Relaxed structures from a DFT study of a kink in the step along [1-11] on the (110) surface of RuAl (Pm-3m); unreconstructed

They can include metastable forms, forms that only their symmetry keeps from distorting, and reference structures, such as a clean host or a free molecule. Many lattices were held, and may come from another functional.

A slab (21 Al and 21 Ru atoms), relaxed in PBEsol:
42
Lattice="5.1574 0 0 1.7191 8.7658 0 0 0 23.7" pbc="T T F"
Al 4.124 2.735 6.092
Ru 1.569 2.769 6.192
Ru 5.21 5.004 6.636
Al 2.638 5.085 6.648
Ru 3.423 7.406 7.201
Al 6.002 7.405 7.163
Ru 5.27 1.009 7.62
Al 2.672 0.975 7.738
Al 0.837 3.397 8.446
Ru 3.414 3.362 8.398
Al 4.306 5.729 8.943
Ru 1.73 5.747 8.965
Al 2.586 8.102 9.512
Ru 5.174 8.074 9.504
Ru 1.764 1.675 10.087
Al 4.344 1.653 10.052
Ru 5.149 4.041 10.697
Al 2.576 4.054 10.695
Ru 3.43 6.415 11.285
Al 6.008 6.416 11.28
Ru 0 0 11.85
Al 2.579 0 11.85
Al 0.868 2.35 12.42
Ru 3.446 2.35 12.415
Ru 1.727 4.724 13.003
Al 4.3 4.712 13.005
Al 2.532 7.113 13.648
Ru 5.113 7.09 13.613
Ru 1.702 0.692 14.196
Al 4.29 0.664 14.188
Ru 5.146 3.019 14.735
Al 2.57 3.037 14.757
Ru 3.462 5.403 15.302
Al 6.04 5.369 15.254
Al 4.204 7.791 15.962
Ru 1.606 7.756 16.08
Al 0.874 1.361 16.537
Ru 3.454 1.36 16.499
Al 4.239 3.68 17.052
Ru 1.666 3.762 17.064
Ru 5.307 5.997 17.508
Al 2.753 6.031 17.608

A slab (32 Al and 33 Ru atoms), relaxed in PBEsol:
65
Lattice="8.9328 0 0 3.9701 8.0021 0 0 0 23.8" pbc="T T F"
Al 8.229 3.094 6.268
Ru 1.88 2.53 6.398
Al 3.431 4.613 6.493
Ru 5.818 3.746 6.567
Ru 9.903 4.979 6.79
Al 7.438 5.717 6.976
Ru 4.972 6.421 7.142
Al 11.418 7.101 7.26
Ru 8.951 7.702 7.461
Al 2.552 0.332 7.651
Ru 9.059 1.121 7.673
Ru 3.938 2.481 7.852
Al 6.498 1.715 7.994
Al 10.363 3.226 8.615
Ru 7.886 3.812 8.647
Al 5.434 4.54 8.854
Ru 2.978 5.194 8.966
Al 9.421 5.841 9.171
Ru 6.968 6.525 9.371
Al 4.47 7.208 9.517
Ru 10.922 7.864 9.65
Al 4.483 0.573 9.822
Ru 2.009 1.206 10.028
Al 8.462 1.863 10.188
Ru 5.987 2.566 10.392
Al 3.509 3.227 10.504
Ru 9.921 3.951 10.888
Al 7.428 4.635 11.016
Ru 4.939 5.296 11.199
Al 11.399 6.013 11.352
Ru 8.919 6.651 11.567
Al 6.441 7.336 11.743
Ru 0 0 11.9
Al 6.462 0.666 12.057
Ru 3.984 1.351 12.233
Al 1.504 1.989 12.448
Ru 7.964 2.706 12.601
Al 5.475 3.367 12.784
Ru 2.982 4.051 12.912
Al 9.394 4.775 13.296
Ru 6.916 5.436 13.408
Al 4.441 6.139 13.612
Ru 10.894 6.796 13.772
Al 8.42 7.429 13.978
Ru 1.981 0.138 14.15
Al 8.433 0.794 14.283
Ru 5.935 1.477 14.429
Al 3.482 2.161 14.629
Ru 9.925 2.808 14.834
Al 7.469 3.462 14.946
Ru 5.017 4.19 15.153
Al 2.54 4.776 15.185
Al 6.405 6.287 15.806
Ru 8.965 5.521 15.948
Ru 3.844 6.881 16.127
Al 10.351 7.67 16.149
Ru 3.952 0.3 16.339
Al 1.485 0.901 16.54
Ru 7.931 1.581 16.658
Al 5.465 2.285 16.824
Ru 3 3.023 17.01
Ru 7.085 4.256 17.233
Al 9.472 3.389 17.307
Ru 11.023 5.472 17.402
Al 4.674 4.908 17.532

A slab (33 Al and 32 Ru atoms), relaxed in PBEsol:
65
Lattice="8.9328 0 0 3.9701 8.0021 0 0 0 23.8" pbc="T T F"
Al 1.905 2.411 6.168
Ru 8.355 3.094 6.349
Al 5.884 3.768 6.446
Ru 3.432 4.398 6.616
Al 9.916 5.06 6.812
Ru 7.457 5.719 6.966
Al 4.971 6.392 7.111
Ru 11.416 7.07 7.309
Al 8.957 7.761 7.448
Ru 2.493 0.39 7.584
Al 8.985 1.076 7.828
Ru 6.544 1.771 7.91
Al 4.001 2.428 8.157
Ru 10.424 3.143 8.484
Al 7.94 3.853 8.664
Ru 5.442 4.481 8.806
Al 2.971 5.182 8.979
Ru 9.433 5.868 9.178
Al 6.945 6.515 9.336
Ru 4.466 7.194 9.505
Al 10.928 7.887 9.684
Ru 4.482 0.548 9.837
Al 2.006 1.192 10.026
Ru 8.465 1.898 10.233
Al 5.982 2.554 10.368
Ru 3.491 3.239 10.574
Al 9.924 3.954 10.834
Ru 7.435 4.622 11.018
Al 4.948 5.307 11.174
Ru 11.405 5.981 11.368
Al 8.928 6.667 11.554
Ru 6.448 7.316 11.725
Al 0 0 11.9
Ru 6.455 0.686 12.075
Al 3.975 1.335 12.246
Ru 1.498 2.021 12.432
Al 7.955 2.695 12.626
Ru 5.468 3.38 12.782
Al 2.979 4.048 12.966
Ru 9.412 4.763 13.226
Al 6.921 5.449 13.432
Ru 4.438 6.104 13.567
Al 10.897 6.81 13.774
Ru 8.421 7.454 13.963
Al 1.975 0.115 14.116
Ru 8.437 0.809 14.295
Al 5.958 1.487 14.464
Ru 3.47 2.134 14.622
Al 9.932 2.82 14.821
Ru 7.461 3.521 14.994
Al 4.963 4.149 15.136
Ru 2.479 4.859 15.316
Al 8.902 5.574 15.643
Ru 6.359 6.232 15.89
Al 3.918 6.926 15.972
Ru 10.41 7.612 16.216
Al 3.946 0.241 16.352
Ru 1.487 0.932 16.491
Al 7.932 1.61 16.689
Ru 5.446 2.283 16.834
Al 2.987 2.942 16.988
Ru 9.47 3.604 17.184
Al 7.019 4.234 17.354
Ru 4.548 4.908 17.451
Al 10.998 5.591 17.632

A slab (50 Al and 51 Ru atoms), relaxed in PBEsol:
101
Lattice="12.277 0 0 0 8.9328 0 0 0 24" pbc="T T F"
Ru 8.349 2.063 6.25
Al 10.969 2.486 6.185
Ru 1.28 3.038 6.385
Al 3.912 3.536 6.427
Ru 6.542 3.867 6.602
Al 9.068 4.523 6.645
Ru 11.607 4.921 6.741
Al 1.843 5.493 6.887
Ru 4.357 5.956 6.96
Al 6.878 6.458 7.069
Ru 9.397 6.945 7.209
Al 11.933 7.442 7.299
Ru 2.192 7.931 7.45
Al 4.754 8.445 7.524
Ru 7.323 0.088 7.577
Al 9.835 0.487 7.783
Ru 0.096 1.023 7.766
Al 2.603 1.488 7.996
Ru 5.115 1.99 8.055
Ru 10.073 2.974 8.439
Al 7.575 2.516 8.48
Al 0.334 3.496 8.598
Ru 2.876 3.961 8.669
Al 5.402 4.482 8.786
Ru 7.946 4.986 8.895
Al 10.48 5.467 9.001
Ru 0.728 5.971 9.146
Al 3.258 6.447 9.244
Ru 5.788 6.955 9.339
Al 8.302 7.461 9.463
Ru 10.848 7.933 9.589
Al 1.09 8.45 9.702
Ru 3.633 8.931 9.799
Al 6.155 0.494 9.922
Ru 8.704 0.973 10.093
Al 11.235 1.468 10.151
Ru 1.466 1.98 10.302
Al 3.989 2.458 10.404
Ru 6.482 2.985 10.618
Al 9.019 3.484 10.709
Ru 11.545 3.965 10.805
Al 1.809 4.47 10.924
Ru 4.337 4.952 11.037
Al 6.874 5.478 11.137
Ru 9.384 5.965 11.286
Al 11.906 6.46 11.411
Ru 2.154 6.96 11.534
Al 4.683 7.45 11.618
Ru 7.208 7.955 11.762
Al 9.747 8.428 11.898
Ru 0 0 12
Al 2.53 0.505 12.102
Ru 5.069 0.978 12.238
Al 7.594 1.483 12.382
Ru 10.123 1.973 12.466
Al 0.371 2.473 12.589
Ru 2.893 2.968 12.714
Al 5.403 3.455 12.863
Ru 7.94 3.98 12.963
Al 10.468 4.463 13.076
Ru 0.732 4.968 13.195
Al 3.258 5.448 13.291
Ru 5.795 5.948 13.382
Al 8.288 6.474 13.596
Ru 10.811 6.953 13.698
Al 1.042 7.464 13.849
Ru 3.573 7.96 13.907
Al 6.122 8.439 14.078
Ru 8.643 0.001 14.201
Al 11.187 0.483 14.298
Ru 1.429 0.999 14.411
Al 3.975 1.472 14.537
Ru 6.489 1.978 14.661
Al 9.019 2.485 14.756
Ru 11.549 2.961 14.854
Al 1.797 3.466 14.999
Ru 4.331 3.947 15.105
Al 6.875 4.451 15.214
Ru 9.401 4.972 15.331
Al 11.943 5.437 15.402
Al 4.702 6.417 15.52
Ru 2.203 5.959 15.561
Ru 7.162 6.943 15.945
Al 9.673 7.445 16.004
Ru 12.181 7.91 16.234
Al 2.442 8.446 16.217
Ru 4.954 8.845 16.423
Al 7.523 0.488 16.476
Ru 10.085 1.002 16.55
Al 0.344 1.491 16.701
Ru 2.88 1.988 16.791
Al 5.399 2.475 16.931
Ru 7.92 2.977 17.04
Al 10.434 3.439 17.113
Ru 0.67 4.011 17.259
Al 3.209 4.41 17.355
Ru 5.735 5.065 17.398
Al 8.365 5.397 17.573
Ru 10.997 5.895 17.615
Al 1.308 6.446 17.815
Ru 3.928 6.87 17.75

A slab (51 Al and 50 Ru atoms), relaxed in PBEsol:
101
Lattice="12.277 0 0 0 8.9328 0 0 0 24" pbc="T T F"
Al 8.729 2.082 6.128
Ru 11.173 2.534 6.222
Al 1.363 3.008 6.317
Ru 3.877 3.559 6.483
Al 6.476 4.03 6.544
Ru 9.024 4.488 6.629
Al 11.578 4.98 6.749
Ru 1.844 5.449 6.872
Al 4.362 5.996 7.005
Ru 6.862 6.459 7.091
Al 9.392 6.948 7.188
Ru 11.916 7.427 7.324
Al 2.162 7.937 7.425
Ru 4.691 8.43 7.585
Ru 9.814 0.474 7.677
Al 7.253 8.918 7.675
Al 0.056 0.983 7.886
Ru 2.603 1.49 7.928
Al 5.065 1.986 8.14
Ru 7.543 2.466 8.25
Al 10.103 2.993 8.43
Ru 0.352 3.473 8.57
Al 2.872 3.984 8.701
Ru 5.405 4.464 8.795
Al 7.941 4.965 8.882
Ru 10.475 5.471 9.023
Al 0.723 5.958 9.127
Ru 3.251 6.468 9.266
Al 5.78 6.945 9.374
Ru 8.315 7.439 9.477
Al 10.835 7.949 9.585
Ru 1.091 8.431 9.707
Al 3.609 0.009 9.846
Ru 6.151 0.496 9.943
Al 8.695 0.98 10.018
Ru 11.222 1.491 10.186
Al 1.477 1.965 10.281
Ru 3.987 2.48 10.442
Al 6.5 2.976 10.562
Ru 9.029 3.468 10.678
Al 11.553 3.977 10.81
Ru 1.804 4.467 10.927
Al 4.334 4.974 11.051
Ru 6.865 5.459 11.162
Al 9.384 5.958 11.282
Ru 11.906 6.46 11.412
Al 2.156 6.956 11.532
Ru 4.679 7.454 11.663
Al 7.212 7.942 11.757
Ru 9.747 8.439 11.868
Al 0 0 12
Ru 2.53 0.494 12.132
Al 5.065 0.991 12.243
Ru 7.598 1.479 12.337
Al 10.121 1.976 12.468
Ru 0.371 2.473 12.588
Al 2.893 2.975 12.718
Ru 5.412 3.474 12.838
Al 7.943 3.959 12.949
Ru 10.473 4.466 13.073
Al 0.724 4.956 13.19
Ru 3.248 5.465 13.322
Al 5.777 5.957 13.438
Ru 8.29 6.453 13.558
Al 10.8 6.968 13.719
Ru 1.055 7.442 13.814
Al 3.582 7.953 13.982
Ru 6.126 8.436 14.057
Al 8.668 8.923 14.154
Ru 11.186 0.502 14.293
Al 1.442 0.984 14.415
Ru 3.962 1.494 14.523
Al 6.497 1.988 14.626
Ru 9.026 2.465 14.734
Al 11.554 2.975 14.873
Ru 1.802 3.462 14.977
Al 4.336 3.968 15.118
Ru 6.872 4.469 15.205
Al 9.405 4.949 15.299
Ru 11.925 5.459 15.43
Al 2.174 5.94 15.57
Ru 4.734 6.467 15.75
Al 7.212 6.946 15.86
Ru 9.674 7.443 16.072
Al 12.221 7.95 16.114
Al 5.024 0.015 16.325
Ru 2.463 8.459 16.323
Ru 7.586 0.503 16.415
Al 10.115 0.996 16.575
Ru 0.361 1.506 16.676
Al 2.885 1.985 16.812
Ru 5.415 2.474 16.909
Al 7.915 2.937 16.995
Ru 10.433 3.484 17.128
Al 0.699 3.952 17.251
Ru 3.253 4.445 17.371
Al 5.801 4.903 17.456
Ru 8.4 5.374 17.517
Al 10.914 5.925 17.683
Ru 1.104 6.399 17.778
Al 3.548 6.851 17.872

A slab (16 Al and 16 Ru atoms), relaxed in PBEsol:
32
Lattice="5.1574 0 0 1.7191 8.7658 0 0 0 20.8" pbc="T T F"
Al 4.979 8.674 6.121
Ru 2.423 8.688 6.213
Al 1.778 2.237 6.669
Ru 4.356 2.171 6.652
Ru 2.594 4.556 7.205
Al 5.172 4.552 7.175
Ru 6.144 6.931 7.616
Al 3.552 6.884 7.732
Ru 2.536 0.519 8.437
Al 5.114 0.557 8.468
Ru 0.868 2.884 8.99
Al 3.442 2.873 8.956
Al 1.729 5.242 9.503
Ru 4.313 5.208 9.511
Al 5.21 7.549 10.031
Ru 2.629 7.582 10.071
Ru 4.248 1.184 10.729
Al 1.666 1.217 10.769
Al 5.148 3.524 11.297
Ru 2.563 3.558 11.289
Al 3.435 5.893 11.844
Ru 6.009 5.881 11.81
Al 1.763 8.209 12.332
Ru 4.34 8.247 12.363
Al 3.324 1.882 13.068
Ru 0.732 1.835 13.184
Al 1.704 4.214 13.625
Ru 4.282 4.209 13.595
Al 5.099 6.529 14.131
Ru 2.521 6.595 14.148
Ru 4.453 0.077 14.587
Al 1.897 0.092 14.679

A slab (24 Al and 25 Ru atoms), relaxed in PBEsol:
49
Lattice="8.9328 0 0 3.9701 8.0021 0 0 0 20.9" pbc="T T F"
Al 2.296 0.509 6.327
Ru 8.856 7.924 6.42
Al 6.418 2.015 6.515
Ru 8.81 1.155 6.603
Ru 3.966 2.396 6.791
Al 10.443 3.12 7.008
Ru 7.976 3.816 7.157
Al 5.483 4.5 7.29
Ru 3.022 5.128 7.458
Al 9.517 5.721 7.649
Ru 7.083 6.525 7.697
Ru 10.88 7.893 7.87
Al 4.53 7.148 8.053
Al 4.399 0.65 8.627
Ru 1.941 1.231 8.709
Al 8.417 1.944 8.889
Ru 5.966 2.585 8.997
Al 3.486 3.26 9.158
Ru 9.958 3.924 9.399
Al 7.451 4.612 9.526
Ru 4.98 5.276 9.674
Al 11.433 6.008 9.8
Ru 8.954 6.626 9.996
Al 6.447 7.313 10.277
Ru 0 0 10.45
Al 6.456 0.69 10.623
Ru 3.949 1.376 10.904
Al 1.47 1.994 11.1
Ru 7.923 2.726 11.226
Al 5.452 3.39 11.374
Ru 2.945 4.078 11.501
Al 9.417 4.742 11.742
Ru 6.937 5.417 11.903
Al 4.486 6.058 12.011
Ru 10.962 6.771 12.191
Al 8.504 7.353 12.273
Al 8.373 0.854 12.847
Ru 2.023 0.109 13.03
Ru 5.82 1.477 13.203
Al 3.386 2.281 13.251
Ru 9.88 2.874 13.442
Al 7.42 3.502 13.61
Ru 4.927 4.186 13.743
Al 2.46 4.882 13.892
Ru 8.936 5.606 14.109
Ru 4.093 6.847 14.297
Al 6.485 5.987 14.385
Ru 4.047 0.078 14.48
Al 10.607 7.493 14.573

A slab (25 Al and 24 Ru atoms), relaxed in PBEsol:
49
Lattice="8.9328 0 0 3.9701 8.0021 0 0 0 20.9" pbc="T T F"
Al 8.854 7.837 6.2
Ru 2.412 0.521 6.383
Al 8.872 1.178 6.477
Ru 6.426 1.81 6.633
Al 3.979 2.482 6.83
Ru 10.453 3.133 6.991
Al 7.962 3.798 7.133
Ru 5.478 4.497 7.321
Al 3.016 5.176 7.454
Ru 9.446 5.811 7.605
Al 6.996 6.509 7.877
Ru 4.552 7.2 7.953
Al 10.946 7.862 8.192
Ru 4.469 0.57 8.521
Al 1.985 1.27 8.706
Ru 8.424 1.894 8.842
Al 5.956 2.606 8.99
Ru 3.485 3.287 9.19
Al 9.931 3.921 9.353
Ru 7.451 4.605 9.531
Al 4.979 5.308 9.691
Ru 11.432 5.969 9.837
Al 8.955 6.604 10.023
Ru 6.467 7.331 10.3
Al 0 0 10.45
Ru 6.436 0.671 10.6
Al 3.948 1.398 10.877
Ru 1.471 2.033 11.063
Al 7.924 2.695 11.209
Ru 5.452 3.397 11.369
Al 2.972 4.081 11.547
Ru 9.418 4.715 11.71
Al 6.947 5.396 11.91
Ru 4.479 6.108 12.058
Al 10.918 6.732 12.194
Ru 8.434 7.432 12.379
Al 1.957 0.14 12.708
Ru 8.351 0.802 12.947
Al 5.907 1.493 13.023
Ru 3.457 2.191 13.295
Al 9.887 2.826 13.446
Ru 7.425 3.505 13.579
Al 4.941 4.204 13.767
Ru 2.45 4.869 13.909
Al 8.924 5.52 14.07
Ru 6.477 6.192 14.267
Al 4.031 6.824 14.423
Ru 10.491 7.481 14.517
Al 4.049 0.165 14.7

A slab (38 Al and 39 Ru atoms), relaxed in PBEsol:
77
Lattice="12.277 0 0 0 8.9328 0 0 0 21.1" pbc="T T F"
Ru 1.879 8.025 6.212
Al 4.472 8.465 6.188
Ru 7.056 0.066 6.397
Al 9.68 0.572 6.439
Ru 0.036 0.898 6.592
Al 2.559 1.545 6.68
Ru 5.104 1.963 6.753
Al 7.622 2.525 6.896
Ru 10.148 2.992 6.951
Al 0.387 3.475 7.088
Ru 2.913 3.977 7.212
Al 5.45 4.476 7.296
Ru 7.985 4.968 7.43
Al 10.553 5.463 7.527
Ru 0.843 6.045 7.542
Ru 5.898 6.993 7.744
Al 3.354 6.456 7.765
Al 8.414 7.447 7.982
Ru 10.928 7.955 8.039
Al 1.117 8.481 8.436
Ru 3.593 0.01 8.463
Al 6.107 0.538 8.612
Ru 8.643 0.999 8.687
Al 11.173 1.521 8.782
Ru 1.439 2.015 8.931
Al 3.97 2.496 9.016
Ru 6.499 3 9.157
Al 9.03 3.486 9.224
Ru 11.57 3.965 9.365
Al 1.806 4.492 9.452
Ru 4.353 4.952 9.585
Al 6.88 5.478 9.677
Ru 9.423 5.946 9.799
Al 11.952 6.44 9.893
Ru 2.219 6.938 10.068
Al 4.75 7.421 10.129
Ru 7.259 7.939 10.278
Al 9.781 8.408 10.354
Ru 0 0 10.55
Al 2.496 0.524 10.746
Ru 5.018 0.994 10.822
Al 7.527 1.511 10.971
Ru 10.058 1.995 11.032
Al 0.325 2.492 11.207
Ru 2.854 2.987 11.301
Al 5.397 3.455 11.423
Ru 7.924 3.981 11.515
Al 10.471 4.44 11.648
Ru 0.707 4.968 11.735
Al 3.247 5.447 11.876
Ru 5.778 5.932 11.943
Al 8.307 6.437 12.084
Ru 10.838 6.918 12.169
Al 1.104 7.412 12.318
Ru 3.634 7.933 12.413
Al 6.17 8.395 12.488
Ru 8.684 8.923 12.637
Al 11.16 0.452 12.664
Ru 1.349 0.977 13.061
Al 3.863 1.486 13.118
Al 8.923 2.477 13.335
Ru 6.379 1.94 13.356
Ru 11.434 2.888 13.558
Al 1.724 3.469 13.573
Ru 4.292 3.965 13.67
Al 6.827 4.457 13.804
Ru 9.364 4.956 13.888
Al 11.89 5.458 14.012
Ru 2.129 5.941 14.149
Al 4.655 6.408 14.204
Ru 7.173 6.969 14.347
Al 9.718 7.388 14.42
Ru 12.241 8.034 14.508
Al 2.597 8.361 14.661
Ru 5.221 8.867 14.703
Al 7.805 0.467 14.912
Ru 10.398 0.908 14.888

A slab (39 Al and 38 Ru atoms), relaxed in PBEsol:
77
Lattice="12.277 0 0 0 8.9328 0 0 0 21.1" pbc="T T F"
Al 2.241 8.06 6.121
Ru 4.68 8.501 6.224
Al 7.146 0.055 6.328
Ru 9.662 0.595 6.496
Al 12.255 1.073 6.561
Ru 2.535 1.531 6.638
Al 5.09 2.014 6.755
Ru 7.638 2.493 6.881
Al 10.154 3.032 7.017
Ru 0.385 3.5 7.089
Al 2.918 3.985 7.185
Ru 5.445 4.465 7.318
Al 7.968 4.972 7.421
Ru 10.493 5.472 7.566
Al 0.775 5.952 7.661
Ru 3.332 6.45 7.665
Al 5.86 6.95 7.869
Ru 8.404 7.467 7.924
Al 10.861 7.957 8.134
Ru 1.055 8.436 8.251
Al 3.606 0.033 8.429
Ru 6.126 0.508 8.58
Al 8.645 1.024 8.714
Ru 11.177 1.498 8.814
Al 1.433 2.001 8.889
Ru 3.976 2.496 9.027
Al 6.501 2.987 9.131
Ru 9.033 3.488 9.282
Al 11.563 3.974 9.361
Ru 1.82 4.462 9.468
Al 4.348 4.971 9.567
Ru 6.88 5.452 9.692
Al 9.401 5.968 9.823
Ru 11.933 6.452 9.926
Al 2.198 6.934 9.999
Ru 4.72 7.446 10.157
Al 7.258 7.92 10.257
Ru 9.764 8.439 10.429
Al 0 0 10.55
Ru 2.513 0.494 10.671
Al 5.019 1.013 10.843
Ru 7.557 1.487 10.943
Al 10.079 1.999 11.101
Ru 0.344 2.481 11.174
Al 2.876 2.965 11.277
Ru 5.397 3.48 11.408
Al 7.929 3.962 11.533
Ru 10.457 4.471 11.632
Al 0.714 4.959 11.739
Ru 3.244 5.445 11.818
Al 5.776 5.946 11.969
Ru 8.301 6.437 12.073
Al 10.844 6.931 12.211
Ru 1.1 7.434 12.286
Al 3.632 7.909 12.386
Ru 6.151 8.425 12.52
Al 8.671 8.9 12.671
Ru 11.222 0.496 12.849
Al 1.416 0.976 12.966
Ru 3.873 1.466 13.176
Al 6.417 1.983 13.231
Ru 8.945 2.483 13.435
Al 11.502 2.981 13.439
Ru 1.784 3.461 13.534
Al 4.309 3.961 13.679
Ru 6.832 4.467 13.782
Al 9.359 4.948 13.915
Ru 11.892 5.433 14.011
Al 2.123 5.901 14.083
Ru 4.639 6.44 14.219
Al 7.187 6.918 14.345
Ru 9.742 7.402 14.462
Al 0.022 7.86 14.539
Ru 2.615 8.338 14.604
Al 5.131 8.878 14.772
Ru 7.597 0.432 14.876
Al 10.036 0.873 14.979
